Crystal & Space group & Case & Method & Remark & Result \\
\hline
monoclinic Pt$_{2}$Pd$_{2}$Te$_{6}$SeS & Cm & - & SCAN+rVV10 & - & DOS within ~0.4 eV of E$_{F}$ 0.416 states/eV per atom; alloy formation enthalpy from the P3m1 parent compounds PtPdTe$_{3}$Se and PtPdTe$_{3}$S 0.932 meV per atom \\
tetragonal Cs$_{2}$SbOF$_{5}$ & I4mm & - & r²SCAN & - & formation energy from the elements -2.65 eV per atom \\
As2SSe2 & C2/m & - & rVV10 & - & highest Γ-point phonon frequency of the simulation cell 246.2 cm⁻¹ \\
monoclinic Hg$_{2}$Te$_{2}$Se$_{3}$S & Cm & - & r2SCAN+D3(BJ) & - & a 14.28 Å; length of lattice vector b 3.945 Å; c lattice constant 7.795 Å; theoretical density 7.150 g/cm³; mean NN distance 2.553 Å; β (conventional cell) 101.8 deg \\
hexagonal SrAl & P6$_{3}$/mmc & - & GGA-PBEsol & - & basal-plane ρ$_{e}$-ph at 300 K 33.91 μΩ cm; phonon-limited resistivity along the c axis at 300 K 53.52 μΩ cm; electron-phonon coupling strength λ 0.230; electron mean free path at 300 K 12.37 nm \\
BaO7Te2Zn & Ama2, #40 & 2.5 GPa & BEEF-vdW & - & calculated min. direct gap 1.817 eV \\
rhombohedral PdRuF$_{6}$ & R$\bar{3}$ & - & r²SCAN & doubtful: two programs disagree under PBEsol & DOS within ~0.2 eV of E$_{F}$ 0.554 states/eV per atom \\
PbSO & P21212 & - & GGA-PBEsol & - & average volume per atom 20.7 Å³ per atom \\
monoclinic ordered Mg$_{0.5}$Hg$_{0.5}$S & Cm & - & GGA-PBEsol & - & CBM effective mass 0.15 m₀ \\
GaAlSeS & P3m1 & -3% biaxial strain in the (0001) plane & DD-r2SCANH & - & calculated bandgap energy 2.50 eV \\
tetragonal Sc$_{5}$Co$_{4}$Pt & P4/mmm & - & HSE06 & - & transverse elastic wave velocity in the polycrystal 3.256 km s⁻¹; elastic Debye temperature θ$_{D}$ 418.1 K \\
LiZrIrGe & F-43m & - & GGA-PBEsol & - & hole effective mass (harmonic mean over directions) 0.640 m₀; VRH shear modulus G 74.16 GPa; Young's modulus (Voigt–Reuss–Hill average) 193.0 GPa; elastic stiffness constant C$_{11}$ 221.8 GPa; elastic stiffness constant C$_{12}$ 132.1 GPa \\
monoclinic BaSrScNbO$_{6}$ & Cm & +0.5% biaxial strain in the (001) plane & PET-MAD-S 1.6 (machine-learned potential) & - & ΔE vs. the undeformed cell 0.587 meV per atom; mean in-plane stress (negative in compression) 1.401 GPa \\
AuCoSe2 & P63/mmc & - & GGA-PBEsol & - & incompressibility 99 GPa \\
hexagonal Sb$_{2}$Te & - & +1% biaxial strain in the (0001) plane & rev-vdW-DF2 & - & DOS within ~0.2 eV of E$_{F}$ 0.063 states/eV per atom; ΔE vs. the undeformed cell 1.324 meV per atom; mean in-plane stress (negative in compression) 0.707 GPa \\
tetragonal CsKLi$_{2}$Se$_{2}$ & P4mm & - & HSE06 & - & calculated min. direct gap 3.360 eV \\